Calculated properties

At the r2SCAN level, ZnNaCsH4 in P2_1/m shows a main component Vzz of the EFG tensor at Cs of 5.60 ×10²¹ V/m², an EFG asymmetry parameter η at the Cs site of 0.73, a Cs quadrupolar coupling constant CQ (absolute value) of 0.464 MHz, a highest pure quadrupole resonance frequency of cesium of 0.094 MHz, a main component Vzz of the EFG tensor at Na of -0.43 ×10²¹ V/m² and an EFG asymmetry parameter η at the Na site of 0.72.
At the r2SCAN level, Co3Mo4Sc2C3 in C2/c shows a magnetisation μ0M of 0.14 T and a spin polarization ratio at the Fermi level of -8 %.